Compound; Space group; Method; Result
Ta5W; P-1; EAM (force field); atomic volume 17.6 Å^3/atom
AsNO; I2_12_12_1; DFT-r2SCAN; "wavenumber of the lowest-lying optical phonon at the Brillouin zone centre (negative if imaginary) 187.8 cm^-1; lattice thermal conductivity (κxx + κyy + κzz)/3 at 300 K 27.93 W m-1 K-1; isotropic average of the lattice thermal conductivity tensor at 300 K in the absence of isotopic disorder 27.95 W m-1 K-1"